DFT results

formula & theory & remark & result \\
\hline
orthorhombic Rb2S3 (110) with a rock-salt KF (100) overlayer, coincidence cell 2 & r2SCAN+rVV10 & - & work of separation 0.186 J/m²; shortest distance across 2.76 Å; interface dipole -0.105 eV \\
cubic CeO2 (111) with an antifluorite Li2O (111) overlayer & r2SCAN+rVV10 & - & work of separation 0.491 J/m²; shortest distance across 2.05 Å; interface dipole -0.582 eV \\
antifluorite Be2C (111) with a hexagonal Ti (10-11) overlayer & r2SCAN+rVV10 & this method failed a lab check: work of separation & work of separation 2.89 J/m² \\
Fm-3m BaSe(100) on F-43m YPtSb(100) & r2SCAN+rVV10 & - & work of separation 1.19 J/m²; shortest distance across 2.96 Å; interface dipole -1.76 eV \\
InSe (0001) [P63/mmc] with a hexagonal NbSe2 (0001) overlayer & r2SCAN+rVV10 & this method failed a lab check: work of separation & work of separation 0.273 J/m² \\
cubic CaO (100) with a tetragonal Zr2Si (211) overlayer, coincidence cell 2 & r2SCAN+rVV10 & this method failed a lab check: work of separation & work of separation 0.943 J/m² \\
cubic Si (111) with a trigonal Ti3O (0001) overlayer & r2SCAN+rVV10 & this method failed a lab check: work of separation & work of separation 3.89 J/m² \\
trigonal La2O2Se (01-11) with a rock-salt MgO (100) overlayer, coincidence cell 2 & r2SCAN+rVV10 & - & work of separation 0.558 J/m²; shortest distance across 2.11 Å; interface dipole -0.0884 eV \\